Task: estimate the HSEsol result for Zn2InGa3Te8 (C2) (remark: doubtful: it includes the strain energy of another functional's geometry).
Answer: energy of mixing from ZnIn2Te4 and ZnGa2Te4 in the I-4 structure 4.414 meV/atom

Task: estimate the HSEsol result for Zn2In3GaTe8 (C2, No. 5) (remark: doubtful: it includes the strain energy of another functional's geometry).
Answer: energy of mixing from ZnIn2Te4 and ZnGa2Te4 in the I-4 structure 4.580 meV/atom

Q: What does PBEsol0 give for ZnInGaTe4 (I-4, No. 82) (remark: doubtful: it includes the strain energy of another functional's geometry)?
A: The energy of mixing from ZnIn2Te4 and ZnGa2Te4 in the I-4 structure is 2.428 meV/atom.